First-principles data

| Compound | System | Functional | Remark | Result |
|---|---|---|---|---|
| a-InGaZnO4 model prepared by cooling at 270 K/ps | O atom (bonded to 2 Ga and 1 Zn; 3.68 Å from the defect) at an O vacancy (charge 0; the missing O was bonded to 1 In and 2 Zn; nearest metals Zn at 1.4 Å, In at 1.7 Å, Zn at 1.8 Å, In at 3.2 Å and Zn at 3.5 Å) | r²SCAN | such values missed their lab check; a learned potential made the glass; the structure isn't a minimum in HSE06 | C_Q(¹⁷O) 4.79 MHz; EFG tensor asymmetry 0.54 |
| the reaction IrCl(CO)3* + Zn* → Ir(CO)3* + ZnCl* on Ir(111) | - | optB88-vdW//rev-vdW-DF2 | the same calculation in rev-vdW-DF2 missed its lab check; a lower minimum lies just before the saddle; the top lies below the separated reactants or products | transition-state energy relative to the separately adsorbed reactants -0.15 eV |
| gaseous Ir(C5Me5)(CO) | name: carbonyl(pentamethylcyclopentadienyl)iridium | ωB97M-V//ωB97X-D3(BJ) | the singlet is spin-contaminated, so the true gap may differ much; a ground state's spin is unsure | S–T gap E_singlet − E_triplet (without ZPVE) 0.10 eV |
| amorphous mixed oxide of indium, gallium and zinc in the atomic proportions 2:2:1 | Ga atom (bonded to 5 O at 1.84 to 2.16 Å), defect-free, quenched sample 7 | r²SCAN with semicore states | such values missed their lab check; a learned potential made the glass | ⁷¹Ga quadrupolar coupling constant C_Q 14.2 MHz |